Task: estimate the rSCAN result for Hf$_{2}$Nb$_{2}$VN$_{5}$ (hafnium niobium vanadium nitride) in P3m1.
Answer: electronic density of states near the Fermi level (within about 0.2 eV) 0.351 states/eV per atom

Task: estimate the HSEsol result for AuCuCoSn in P3m1 (at 15 GPa).
Answer: electronic density of states near the Fermi level (within about 0.2 eV) 0.260 states/eV per atom and mean carrier speed at the Fermi energy 6.670 10⁵ m/s

Q: What does HSE06 hybrid DFT give for the Cd-Y-Ag compound CdY$_{2}$Ag in P4/mmm (-1.2% biaxial strain in the (001) plane)?
A: The electronic density of states near the Fermi level (within about 0.2 eV) is 0.653 states/eV per atom, the mean carrier speed at the Fermi energy is 4.722 10⁵ m/s, the strain energy E$_{s}$ is 2.813 meV/atom and the mean in-plane normal stress in the tension-positive convention is -1.087 GPa.

Task: estimate the OFR2 result for ordered In$_{0.75}$Ga$_{0.25}$P$_{0.25}$Sb$_{0.75}$ in R3m.
Answer: electronic density of states near the Fermi level (within about 0.2 eV) 0.038 states/eV per atom

Q: What does r2SCAN meta-GGA give for SrPbCu$_{2}$Sb$_{2}$ (strontium lead copper antimonide) in P$\bar{3}$m1?
A: The electronic density of states near the Fermi level (within about 0.2 eV) is 0.151 states/eV per atom.

Q: What does r2SCAN meta-GGA give for the Ba-Mg-In compound BaMgIn$_{3}$ in I$\bar{4}$m2 (+1% biaxial strain in the (001) plane, other dimensions held)?
A: The electronic density of states near the Fermi level (within about 0.2 eV) is 0.324 states/eV per atom, the strain energy E$_{s}$ is 1.679 meV/atom and the mean in-plane normal stress in the tension-positive convention is 0.872 GPa.

Task: estimate the vdW-DF3-opt1 result for ordered Ti$_{0.5}$Hf$_{0.5}$Si in Pmc2$_{1}$ (on the lattice of TiNbSi2).
Answer: electronic density of states near the Fermi level (within about 0.2 eV) 0.251 states/eV per atom

Task: estimate the HISS result for LaPt$_{2}$Si$_{2}$ (lanthanum platinum silicide) in I4/mmm.
Answer: electronic density of states near the Fermi level (within about 0.2 eV) 0.416 states/eV per atom

Task: estimate the r2SCAN+SOC result for Zn4GaGe in Pmmm.
Answer: electronic density of states near the Fermi level (within about 0.2 eV) 0.292 states/eV per atom

Task: estimate the r2SCAN meta-GGA result for the Ca-Pd-Cu-Ga compound CaPdCuGa in R3m.
Answer: electronic density of states near the Fermi level (within about 0.2 eV) 0.428 states/eV per atom, mean carrier speed at the Fermi energy 7.836 10⁵ m/s, direction-averaged Drude plasma frequency 6.525 eV, in-plane Drude plasma frequency 7.484 eV, c-axis Drude plasma frequency 3.966 eV and ρ × λ (directional average) 10.58 10⁻¹⁶ Ω m²

Q: What does r2SCAN meta-GGA give for Cu5Al in Cmmm?
A: The electronic density of states near the Fermi level (within about 0.2 eV) is 0.286 states/eV per atom.

Q: What does WC give for Tl2CdSnTe3Se in Cm?
A: The electronic density of states near the Fermi level (within about 0.2 eV) is 0.392 states/eV per atom.